Computed values

formula  space group  case  functional  remark  result
H2(a) → 2 H(a) over Rh(211) predosed with H to 15.0 atoms/nm²  -  1.07 nm² cell  r²SCAN+rVV10//rev-vdW-DF2  the same calculation in rev-vdW-DF2 missed its lab check on clean surfaces' barriers; getting through the layer probably has a higher barrier; the slab's lower magnetic state isn't used; the top lies below the separated reactants or products  activation barrier for the back reaction starting from separately adsorbed products 0.68 eV; transition-state energy referenced to the vapor-phase reactant -0.30 eV
alpha-quartz SiO2  P3221  C on O's site next to interstitial F, charge -1, C1 symmetry, atom: the defect's F, with 1 C, 5 O and 4 Si as neighbours  DFT (r2SCAN)  -  maximum eigenvalue of the atom's 3×3 on-site Hessian block (all other atoms frozen) 29.1 eV/Å²; second-largest eigenvalue of the single-atom Hessian (all other atoms frozen) 4.01 eV/Å²; smallest eigenvalue of the on-site force-constant matrix with all other atoms held fixed 2.40 eV/Å²